DFT results

DFT (LDA) gives a (001)-cut slab of NiSi (thickness ~11 Å, Al replacing the outermost Si atoms) a density of electronic states g(E) within roughly 0.2 eV on either side of the Fermi level of 0.283 states/eV per atom.
AM05 gives the (100) facet of Y2AlSnGe2 (C2/m) (film thickness 15.6 Å) a density of electronic states g(E) within roughly 0.2 eV on either side of the Fermi level of 0.436 states/eV per atom.
PW91 predicts that the (11-20) facet of HfTaO4 (R-3m) (film thickness 7.1 Å) has a density of electronic states g(E) within roughly 0.2 eV on either side of the Fermi level of 0.407 states/eV per atom.
DFT (PBE) predicts that the (11-20) facet of RhAl3 (P-6m2) (film thickness 8.7 Å) has a density of electronic states g(E) within roughly 0.2 eV on either side of the Fermi level of 0.556 states/eV per atom.
DFT (PBE) predicts that the (010) facet of HfWCo2Si2 (Pmc21) (film thickness 14.1 Å) has a density of electronic states g(E) within roughly 0.2 eV on either side of the Fermi level of 0.686 states/eV per atom.
r2SCAN+rVV10 predicts that the (010) facet of TaNb2CN2 (Immm) (film thickness 6.6 Å) has a density of electronic states g(E) within roughly 0.2 eV on either side of the Fermi level of 0.580 states/eV per atom.
DFT (r2SCAN) predicts that LaNiSi (I41md) has a density of electronic states g(E) within roughly 0.2 eV on either side of the Fermi level of 0.742 states/eV per atom.
DFT (LDA) predicts that the (010) surface of CoV2Se4 (C2/m) (8.3 Å film) (remark: doubtful: a missing or small moment may come from starting with too little spin, or none) has a density of electronic states g(E) within roughly 0.2 eV on either side of the Fermi level of 0.891 states/eV per atom.
PBE+rVV10L gives the (110) facet of bcc Mo (film thickness 13.4 Å) a density of electronic states g(E) within roughly 0.2 eV on either side of the Fermi level of 0.826 states/eV per atom.
DFT (LDA) gives the (110) facet of Ti2CN (P4/mmm) (film thickness 4.2 Å) a density of electronic states g(E) within roughly 0.2 eV on either side of the Fermi level of 0.359 states/eV per atom.
WC gives a (110)-cut slab of TiFe (thickness ~12 Å, Zn replacing the outermost Fe atoms) a density of electronic states g(E) within roughly 0.2 eV on either side of the Fermi level of 0.765 states/eV per atom.
optB88-vdW gives face-centered cubic Ir a density of electronic states g(E) within roughly 0.2 eV on either side of the Fermi level of 0.939 states/eV per atom and a mean carrier speed at the Fermi energy of 7.739 10⁵ m/s.
DFT (PBEsol) gives the (001) facet of MnP-type NiGe (film thickness 5.7 Å) a density of electronic states g(E) within roughly 0.2 eV on either side of the Fermi level of 0.519 states/eV per atom.
DFT (PBE) predicts that the (11-20) facet of alpha-Bi (film thickness 9.2 Å) (remark: doubtful) has a density of electronic states g(E) within roughly 0.2 eV on either side of the Fermi level of 0.221 states/eV per atom.
DFT (r2SCAN) predicts that the (11-20) facet of HfNb2VC4 (R3m) (film thickness 4.7 Å) has a density of electronic states g(E) within roughly 0.2 eV on either side of the Fermi level of 0.443 states/eV per atom.
DFT (PBEsol) gives the (110) facet of LiPd2Cu (Fm-3m) (film thickness 6.4 Å) (remark: doubtful) a density of electronic states g(E) within roughly 0.2 eV on either side of the Fermi level of 0.556 states/eV per atom.
DFT (PBE) gives the (001) surface of WMo (Imma) (8.9 Å film) a density of electronic states g(E) within roughly 0.2 eV on either side of the Fermi level of 0.871 states/eV per atom.
DFT (PBE) predicts that the (010) facet of orthorhombic Mo2C (film thickness 9.1 Å) has a density of electronic states g(E) within roughly 0.2 eV on either side of the Fermi level of 0.715 states/eV per atom.
optB88-vdW predicts that Ti2AlC MAX phase (P63/mmc) has a density of electronic states g(E) within roughly 0.2 eV on either side of the Fermi level of 0.338 states/eV per atom.
DFT (r2SCAN) predicts that a (10-10)-cut slab of MnSb (thickness ~10 Å, P replacing the outermost Sb atoms) has a density of electronic states g(E) within roughly 0.2 eV on either side of the Fermi level of 0.392 states/eV per atom, a degree of spin polarisation around E_F of -2.68 % and a maximum spin magnetic moment on a single atom of 3.695 μB.
DFT (PBEsol) predicts that the (010) surface of Ni2GeSi (P21/m) (6.8 Å film) has a density of electronic states g(E) within roughly 0.2 eV on either side of the Fermi level of 0.446 states/eV per atom.
PBEsol+SOC gives the (111) surface of YSn3 (Pm-3m) (5.3 Å film) (remark: doubtful) a density of electronic states g(E) within roughly 0.2 eV on either side of the Fermi level of 0.516 states/eV per atom.
AM05 predicts that AgCrTe2 (P-3m1) has a density of electronic states g(E) within roughly 0.2 eV on either side of the Fermi level of 0.288 states/eV per atom, a mean carrier speed at the Fermi energy of 4.338 10⁵ m/s, a degree of spin polarisation around E_F of 61.72 % and a maximum spin magnetic moment on a single atom of 3.161 μB.
DFT (PBE) predicts that the (110) facet of HfTiN2 (P4/mmm) (film thickness 4.4 Å) has a density of electronic states g(E) within roughly 0.2 eV on either side of the Fermi level of 0.529 states/eV per atom.
DFT (r2SCAN) predicts that the (11-20) facet of Al2NP (R-3m) (film thickness 6.3 Å) (remark: doubtful) has a density of electronic states g(E) within roughly 0.2 eV on either side of the Fermi level of 0.129 states/eV per atom.
r2SCAN+D4 gives a (111)-cut slab of Al (thickness ~12 Å, Sb replacing the outermost Al atoms) (remark: doubtful: the k-mesh, or the interpolation on it, may be too coarse) a density of electronic states g(E) within roughly 0.2 eV on either side of the Fermi level of 0.378 states/eV per atom.
DFT (r2SCAN) predicts that the (100) facet of NbWMoSi6 (Fmm2) (film thickness 9.1 Å) has a density of electronic states g(E) within roughly 0.2 eV on either side of the Fermi level of 0.514 states/eV per atom.
DFT (LDA) predicts that the (010) facet of HfZr2CN2 (Imm2) (film thickness 6.9 Å) has a density of electronic states g(E) within roughly 0.2 eV on either side of the Fermi level of 0.296 states/eV per atom.
DFT (PBEsol) gives NaMoO2 (R-3m) a density of electronic states g(E) within roughly 0.2 eV on either side of the Fermi level of 0.264 states/eV per atom and a mean carrier speed at the Fermi energy of 6.345 10⁵ m/s.
DFT (PBEsol) gives Cu2TlTe2 (I4/mmm) a density of electronic states g(E) within roughly 0.2 eV on either side of the Fermi level of 0.321 states/eV per atom.
DFT (PBEsol) predicts that NbSnS4 (P2/m) has a density of electronic states g(E) within roughly 0.2 eV on either side of the Fermi level of 0.434 states/eV per atom.
optB88-vdW gives WMoSi4 (C2/m) a density of electronic states g(E) within roughly 0.2 eV on either side of the Fermi level of 0.087 states/eV per atom.